First-principles data

When Fe4Ir (No. 87) (uniaxially strained by +3% along [110]) is calculated with HSE06 hybrid DFT, the magnetic moment per atom is 2.61 μB/atom.